Calculated properties

BEEF-vdW predicts that Ni9BiSb2O3 (#164) has a N(E) within ~0.4 eV of E_F of 0.730 states/eV per atom.
DFT-r2SCAN predicts that Mg2AgAu3Hg10 (#8) has a N(E) within ~0.4 eV of E_F of 0.300 states/eV per atom.
DFT-PBEsol gives HfPd (Pmma) (on the lattice of TiPd) a N(E) within ~0.4 eV of E_F of 0.716 states/eV per atom.
DFT (LDA) gives Fe3AlSiGe (#99) a N(E) within ~0.4 eV of E_F of 0.687 states/eV per atom.
DFT-PBEsol predicts that NbW3Ni4Ge4 (Pm) (+1.5% biaxial strain in the (001) plane, other dimensions held) has a N(E) within ~0.4 eV of E_F of 0.489 states/eV per atom, an elastic strain energy of 9.326 meV per atom and an average in-plane stress (σ_xx + σ_yy)/2 (tensile > 0) of 7.167 GPa.
LAK predicts that SiNiGe (Pnma) has a N(E) within ~0.4 eV of E_F of 0.312 states/eV per atom.
SG4 gives TaV3Pd4 (#2) a N(E) within ~0.4 eV of E_F of 0.919 states/eV per atom.
DFT (LDA) predicts that NiPtAuZn (#123) (spins ferromagnetic) has a N(E) within ~0.4 eV of E_F of 0.975 states/eV per atom and a largest local magnetic moment (spin contribution) of 0.000 μ_B.